Calculated properties

[r²SCAN] germanium dangling bond with two Si back-bonds and one Ge back-bond near the SiO2/Si0.5Ge0.5(001) interface, Si0.5Ge0.5 relaxed, 0.5 Å into the Si0.5Ge0.5 from interface 2, total charge 0, reaction: Ge-H + HF → Ge-F + H2 (remark: one path at one site in one model; the products have a lower arrangement; not checked against measurements): E_final − [E(isolated neutral passivated site) + E(HF, gas)] = 0.39 eV